formula & symmetry & case & theory & remark & result \\
\hline
amorphous In-Ga-Zn oxide (In:Ga:Zn = 1:2:1) & - & O atom (bonded to 1 In and 2 Ga; 3.77 Å from the defect) at interstitial H (charge -1; as a hydroxyl; nearest metals Ga at 2.3 Å, Ga at 2.4 Å, In at 2.5 Å, Ga at 2.6 Å and In at 2.9 Å) & r²SCAN & not checked against measurements; a learned potential made the glass; metals trap two of the electrons, and in HSE06 such forms are almost never as stable as charge +1; includes a lasting rearrangement of the glass; without the cell's charged background, about 0.2 eV higher per unit of positive charge; with the core hole its sign may differ & initial-state O 1s core-level binding energy shift relative to the O average in the defect-free film -0.22 eV; O 1s binding energy shift in the initial-state approximation, relative to the same atom without the defect -0.06 eV \\
gallium mononitride (GaN) & - & Be-Fe pair (Be(Ga)–Fe(Ga)), charge 0, spin 3, about C1 symmetry, nucleus: Ga with 4 N at 1.93 to 1.95 Å, 4.5 Å from the atom with the most spin & HSE & a state with opposed spins is lower; not HSE06's ground state; the isotropic part lacks core polarization & ⁶⁹Ga A-tensor eigenvalue of least magnitude -15.7 MHz; ⁶⁹Ga principal hyperfine coupling constant (second largest in magnitude) -16.2 MHz; ⁶⁹Ga A-tensor eigenvalue of largest magnitude -16.3 MHz \\
HfSiO4 & I41/amd & B on Si's site next to Ti on Hf's site, charge 0, spin 1/2, about Cs symmetry, nucleus: Ti with 8 O at 1.98 to 2.28 Å, part of the defect, 2.03 Å from the atom with the most spin & PBEsol on HSE06 geometries & transition-metal guests' couplings missed their lab check; a lower, rearranged state exists; the orbital term is left out, and may be large & axial component of the ⁴⁷Ti hyperfine tensor, (A∥ − a_iso)/2 0.21 MHz \\
amorphous In-Ga oxide (In:Ga = 2:1) & - & O atom (bonded to 1 In and 2 Ga; 3.11 Å from the defect) at interstitial H (charge -1; as H on metal; nearest metals Ga at 1.6 Å, In at 2.3 Å, In at 2.9 Å, In at 3.5 Å and In at 3.6 Å) & r²SCAN & not checked against measurements; a learned potential made the glass; usually not the lowest form at this charge; includes a lasting rearrangement of the glass; without the cell's charged background, about 0.2 eV higher per unit of positive charge; with the core hole its sign may differ & initial-state O 1s core-level binding energy shift relative to the O average in the defect-free film -0.03 eV; O 1s binding energy shift in the initial-state approximation, relative to the same atom without the defect 0.23 eV \\
rutile GeO2 & P42/mnm & N on O's site, net spin 0 μB at charge +5 and 1 μB at charge +4, in a metastable form at charge +4 & HISS & it has rearranged away from the named sites; the same atoms are lower as another defect; an unsure charge correction; such barriers missed their lab check, and real ones can be far lower & classical hole trapping barrier from configuration-coordinate potential energy curves, defect charge +4 before capture 0.46 eV \\
additional hafnium atom in the amorphous Ru50Zr50 matrix & - & relaxed from the largest voids, site-averaged & r²SCAN & a learned potential made the glass & Bader partial charge of hafnium at the transition state of the lowest-activation-energy hop 0.99 e; QTAIM atomic volume of Hf at the saddle point of the hop with the smallest migration barrier 16.4 Å3; magnetic moment of Hf at the easiest hop's saddle 0 Bohr magnetons; NN distance of Hf (saddle point, lowest-barrier hop) 2.54 Å \\
Mo on Si's site near the interface of amorphous SiO2 on monolayer MoS2 & - & 6.9 Å into the amorphous SiO2 from interface 2, at a site bonded to 4 O, Fermi level at the VBM of monolayer MoS2, against bcc Mo and Si & HSE06+D3(BJ) & one site in one model; a hybrid's energy for a metal is a doubtful reference; not checked against measurements & ΔH_f (q = +1) 4.59 eV; ΔH_f (q = 0) 5.12 eV \\
formation of HCOO* and H* from HCOOH* on the Ir(211) slab with EtCp preadsorbed at a surface density of 1.6 nm⁻² & - & surface cell area 1.82 nm² & rev-vdW-DF2 & this method missed its lab check on clean surfaces' barriers; the clean surface's cell may differ in width & difference in gas-referenced transition-state energy between the covered and clean surfaces (covered − clean) -0.10 eV \\